Computed values

| Formula | System | Theory | Shortest O–Ga bond length, q = +1 [Å] | O off-site displacement, q = +1 [Å] | Shortest O–Ga bond length, q = -1 [Å] | O off-site displacement, q = -1 [Å] |
|---|---|---|---|---|---|---|
| GaSb (gallium antimonide) | Sb-site O | DFT-HSE06 | 2.03 | 0.59 | 1.98 | 0.72 |